Simulation summary

At the r²SCAN+rVV10 level, the band of the symmetric C-H stretch of CH3 bonded to Si (2 modes per cell) at the reacting site after the step O-H* + SiMe3(NEt2) → O-SiMe2(NEt2)* + CH4 on amorphous SiO2 with 4.1 OH per nm² (1.5 nm² cell) (remark: not checked against measurements; one small patch, and a learned potential made the glass; the product may have lower forms) shows an IIR per cell (E ⊥ surface) of 0.6 km/mol.

According to DFT-PBEsol, the band of the Ge-Si stretch of Si bonded to three Cl and Ge (mixed with the symmetric Si-Cl stretch of Cl bonded to Si; skeletal bend at Si bonded to three Cl and Ge; one mode per cell) at the reacting site after the step SiCl2(g) + Cl* → SiCl3* (at a surface Ge atom next to Si) on Si(001)-(2×1) surface covered with adsorbed chlorine (cell covering 2.4 square nanometres) (remark: not checked against measurements; the product may have lower forms; rough, from few k-points) has an infrared intensity per cell, sum of the two in-plane polarizations of 3.3 km/mol.